LDA on r2SCAN+rVV10 geometries gives a shorted capacitor of polar (Pca21) Hf0.5Zr0.5O2 (001) between Ta-ended TaN(111) electrodes (6 cation planes thick, ordered alloy, rock-salt TaN strained to fit the film, abrupt single-domain model, polarization counted from cubic fluorite) (remark: the same calculation in HSE06 missed its lab check; the film is so thin that its interfaces distort its middle; an electrode reconstructed) a Φn (P pointing away from the interface) of 0.83 eV, a Φn (P pointing toward the interface) of 1.36 eV, a depth of the valence-band maximum below the electrode Fermi level (P away from the interface) of 3.21 eV and a hole injection barrier at the electrode to which the polarization points of 2.68 eV. spin-polarized r2SCAN+rVV10 on geometries relaxed without spin gives a (001)-oriented SrRuO3/P4mm-BaTiO3/SrRuO3 heterostructure with RuO2-terminated electrodes under short-circuit boundary conditions (abrupt interfaces, cubic perovskite SrRuO3 strained to match a single-domain, BaO-terminated film of 17 cation planes, biaxial film strain -1%) (remark: the same calculation in HSE06 missed its lab check; sensitive to spin; a band edge is near the Fermi level in r2SCAN+rVV10, so carriers may spill into the film) a Φn (P pointing away from the interface) of 1.07 eV, a Φn (P pointing toward the interface) of 0.18 eV, a depth of the valence-band maximum below the electrode Fermi level (P away from the interface) of 1.16 eV and a hole injection barrier at the electrode to which the polarization points of 2.06 eV. HSE06 band edges on the r2SCAN+rVV10 line-up predicts that an m-phase (P21/c) Hf0.5Zr0.5O2(001) capacitor with W(110) top and bottom electrodes shorted together (8 cation planes thick, ordered alloy, clamped to the polar phase's lattice, twofold axis a along the polar phase's long axis, bcc W strained to fit the film, abrupt single-domain model) (remark: this method missed its lab check) has an average electron Schottky barrier of the top and bottom interfaces of 1.47 eV and a hole Schottky barrier φp (top and bottom interface average) of 3.97 eV. r2SCAN+rVV10 gives a (001)-oriented SrRuO3/P4mm-PbTiO3/SrRuO3 heterostructure with SrO-terminated electrodes under short-circuit boundary conditions (17 cation planes thick, ending in TiO2, cubic perovskite SrRuO3 strained to fit the film, abrupt single-domain model, with Al in place of all the outermost cations at its top interface, polarized toward the top interface) (remark: the same calculation in HSE06 missed its lab check; carriers spilled into the film in r2SCAN+rVV10, so barriers and fields reflect a pinned band edge, not the interface) a Φn (P pointing away from the interface) of 2.10 eV, a Φn (P pointing toward the interface) of 1.11 eV, a depth of the valence-band maximum below the electrode Fermi level (P away from the interface) of -0.09 eV and a hole injection barrier at the electrode to which the polarization points of 0.89 eV. LDA on r2SCAN+rVV10 geometries gives a BaTiO3(001) thin-film capacitor (polar tetragonal P4mm phase) with TiC(001) electrodes at zero bias (short circuit) (17 cation planes thick, ending in TiO2, rock-salt TiC strained to fit the film, abrupt single-domain model) (remark: the same calculation in HSE06 missed its lab check; the electrode is strained by up to 8.2%; carriers spilled into the film in r2SCAN+rVV10, so barriers and fields reflect a pinned band edge, not the interface) a Φn (P pointing away from the interface) of 0.52 eV, a Φn (P pointing toward the interface) of -0.18 eV, a depth of the valence-band maximum below the electrode Fermi level (P away from the interface) of 1.23 eV and a hole injection barrier at the electrode to which the polarization points of 1.94 eV. PBEsol on r2SCAN+rVV10 geometries gives a wurtzite AlN(0001) film sandwiched between two Pd(110) electrodes under short-circuit boundary conditions (ferroelectric: 8 cation layers, single domain, electrodes: FCC Pd strained to the ferroelectric, interfaces: abrupt) (remark: the same calculation in HSE06 missed its lab check) a Φn (P pointing away from the interface) of 3.28 eV, a Φn (P pointing toward the interface) of 2.46 eV, a depth of the valence-band maximum below the electrode Fermi level (P away from the interface) of 0.92 eV and a hole injection barrier at the electrode to which the polarization points of 1.73 eV. TASK on r2SCAN+rVV10 geometries predicts that a shorted capacitor of wurtzite Al0.67Sc0.33N (0001) between Ta(111) electrodes (8 cation planes thick, ordered alloy with zigzag chains of the rarer cation, bcc Ta strained to fit the film, single domain) (remark: the same calculation in HSE06 missed its lab check; the electrode is strained by up to 5.3%; an electrode reconstructed; an interface reacted) has a Φn (P pointing away from the interface) of 1.39 eV, a Φn (P pointing toward the interface) of 0.89 eV, a depth of the valence-band maximum below the electrode Fermi level (P away from the interface) of 2.39 eV and a hole injection barrier at the electrode to which the polarization points of 2.89 eV. TASK on r2SCAN+rVV10 geometries predicts that an orthorhombic (Pca2_1) Hf0.5Zr0.5O2(001) ferroelectric capacitor with Ti-terminated TiN(111) electrodes at zero bias (8 cation planes thick, ordered alloy, rock-salt TiN strained to fit the film, abrupt single-domain model, polarization counted from cubic fluorite, with 1 O added for each outermost cation at its top interface, polarized toward the top interface) (remark: the same calculation in HSE06 missed its lab check; a band edge is near the Fermi level in r2SCAN+rVV10, so carriers may spill into the film) has a Φn (P pointing away from the interface) of 1.09 eV, a Φn (P pointing toward the interface) of 0.35 eV, a depth of the valence-band maximum below the electrode Fermi level (P away from the interface) of 4.25 eV and a hole injection barrier at the electrode to which the polarization points of 4.99 eV. spin-polarized r2SCAN+rVV10 on geometries relaxed without spin predicts that a KNbO3(001) thin-film capacitor (polar tetragonal P4mm phase) with TiC(001) electrodes at zero bias (short circuit) (16 cation planes thick, ending in NbO2 below and KO above, rock-salt TiC strained to fit the film, abrupt single-domain model, polarized toward the top interface) (remark: the same calculation in HSE06 missed its lab check; the electrode is strained by up to 8.1%; sensitive to the k-mesh; carriers spilled into the film in r2SCAN+rVV10, so barriers and fields reflect a pinned band edge, not the interface) has a Φn (P pointing away from the interface) of 0.10 eV, a Φn (P pointing toward the interface) of -0.53 eV, a depth of the valence-band maximum below the electrode Fermi level (P away from the interface) of 1.88 eV and a hole injection barrier at the electrode to which the polarization points of 2.50 eV. LDA on r2SCAN+rVV10 geometries predicts that a shorted capacitor of tetragonal (P4mm) PbTiO3 (001) between Ir(001) electrodes (17 cation planes thick, ending in TiO2, fcc Ir strained to fit the film, abrupt single-domain model) (remark: the same calculation in HSE06 missed its lab check; carriers spilled into the film in r2SCAN+rVV10, so barriers and fields reflect a pinned band edge, not the interface) has a Φn (P pointing away from the interface) of 0.32 eV, a Φn (P pointing toward the interface) of -0.36 eV, a depth of the valence-band maximum below the electrode Fermi level (P away from the interface) of 1.27 eV and a hole injection barrier at the electrode to which the polarization points of 1.96 eV. RPBE on r2SCAN+rVV10 geometries gives a shorted capacitor of wurtzite Al0.75Sc0.25N (0001) between B-ended ZrB2(0001) electrodes (8 cation planes thick, ordered alloy with zigzag chains of the rarer cation, AlB2-type ZrB2 strained to fit the film, abrupt single-domain model) (remark: the same calculation in HSE06 missed its lab check) a Φn (P pointing away from the interface) of 1.55 eV, a Φn (P pointing toward the interface) of 2.68 eV, a depth of the valence-band maximum below the electrode Fermi level (P away from the interface) of 2.35 eV and a hole injection barrier at the electrode to which the polarization points of 1.23 eV. r2SCAN+rVV10 predicts that a shorted capacitor of wurtzite Al0.75Sc0.25N (0001) between Hf(0001) electrodes (8 cation planes thick, ordered alloy with zigzag chains of the rarer cation, hcp Hf strained to fit the film, single domain) (remark: the same calculation in HSE06 missed its lab check; an interface reacted) has a Φn (P pointing away from the interface) of 1.03 eV, a Φn (P pointing toward the interface) of 1.84 eV, a depth of the valence-band maximum below the electrode Fermi level (P away from the interface) of 3.13 eV and a hole injection barrier at the electrode to which the polarization points of 2.33 eV.